Computed values

At the r²SCAN level, LaPt2PdSi2(11-20) (P-3m1) (thickness t = 10.5 Å) shows a mean density of states in a window of roughly ±0.2 eV centred on E_F of 0.438 states/eV per atom. According to TASK, Zr2ZnAl (I4/mmm) has a mean density of states in a window of roughly ±0.2 eV centred on E_F of 0.674 states/eV per atom and a mean Fermi velocity ⟨v_F⟩ of 4.082 10⁵ m/s.